[DFT (r2SCAN)] ThNiSi in I41md, (110) surface, 10.0 Å film: calculated bandgap = 0.00 eV
[DFT (LDA)] infinite-layer CuO2Sr in P4/mmm: calculated bandgap = 0.00 eV [experiment: CuO2Sr (phase not stated): optical gap 1.8 eV (charge-transfer gap)]
[DFT (r2SCAN)] CaZnSi in P63/mmc, (11-20) surface, 8.4 Å film: calculated bandgap = 0.48 eV
[hybrid DFT (HSE06)] CuHfPdTi in P4mm, (110) surface, 9.1 Å film: calculated bandgap = 0.00 eV
[HSEsol] CsLiMgS2 in I-4m2, (100) surface, 8.3 Å film: calculated bandgap = 3.91 eV
[DFT (r2SCAN)] ordered Zn0.2Cd0.8S0.4Te0.6 in Cm: calculated bandgap = 0.73 eV
[mBEEF] ordered KSbS0.5Te0.5Se in P1: calculated bandgap = 1.43 eV
[hybrid DFT (HSE06)] Pt7Ga2Sn in I4/mmm, (100) surface, 4.0 Å film: calculated bandgap = 0.00 eV